With HSE06, we obtain for a neutral V-on-Si antisite (10-fold site) in V2WSi6 in C222 (36-atom cell) an average DOS within approximately ±0.4 eV of the Fermi level of 0.298 states/eV per atom. With HSE06, we obtain for a (0001)-oriented film of Cu₃Si (about 8 Å thick, with Ag for the outermost Cu) (remark: doubtful) an average DOS within approximately ±0.2 eV of the Fermi level of 0.315 states/eV per atom. With PBEsol, we obtain for the point defect Ti(Zr) (14-fold site) in Zr₃AlN in Cmcm, #63 (1 in 18) an average DOS within approximately ±0.4 eV of the Fermi level of 0.632 states/eV per atom. With BEEF-vdW, we obtain for the point defect V(Sc)[0] in ScAgSe₂ in P4̄2₁m, #113 (32-atom cell, from the pure elements) a formation energy E_f of 5.35 eV. When Sc2Se3 (Fddd) is measured, the band gap is 2.13 eV. With HSE06+D3, we obtain for Sc2Se3 in P-3m1 a calculated band gap of 2.08 eV. Calculations on Ta4AlB10 in P6/mmm with LDA (remark: doubtful: it includes the strain energy of another functional's geometry) yield a ΔH_f of -0.58 eV/atom. With rev-vdW-DF2, we obtain for a neutral S-on-Se antisite (next to 3 W) in TaWS2Se2 in P3m1 (24-atom cell) an average DOS within approximately ±0.4 eV of the Fermi level of 0.366 states/eV per atom. With r²SCAN, we obtain for the point defect O(N) (3-fold site) in a sheet of W₂N₃ (1 in 21) a length of lattice vector a of 2.892 Å, a geometric thickness (center to center of the outermost atoms) of 5.183 Å, an average distance from the impurity site to the 3 nearest atoms of 2.063 Å and a ΔA_atom/A_atom of -0.203 %. Calculations on the point defect V(As)[0] (8-fold site) in Ba₂La₄As₃N₂ in I4/mmm, #139 (33-atom cell) with r²SCAN yield an average DOS within approximately ±0.4 eV of the Fermi level of 0.329 states/eV per atom. With LDA, we obtain for the point defect V(Sc)[0] (site 1 of 2) in Sc₄SnC₂Sb in P6̄m2, #187 (32-atom cell, from the pure elements) (remark: doubtful: it includes the strain energy of another functional's geometry) a formation energy E_f of 5.35 eV. With r²SCAN, we obtain for Sn₄Hg₂Se₃Te₃ in Pm, #6 a strong optical absorption onset E_onset at 10 μm⁻¹ of 1.176 eV, a reflectance at 589 nm of 49.07 %, a 589 nm refractive index of 3.881, an optical extinction coefficient at a wavelength of 589 nm of 2.581, a 193 nm refractive index of 1.367 and an optical extinction coefficient at a wavelength of 193 nm of 1.776. Calculations on the (112̄0) surface of BaLaNi₂As₂ in P3̄m1, #164 (6.2 Å film) with vdW-DF-C09 yield a workfunction of 3.01 eV.